Computed values

Within DFT-r2SCAN, YScInN$_3$ (P4/nmm) is found to have an electron effective mass of 0.40 electron masses.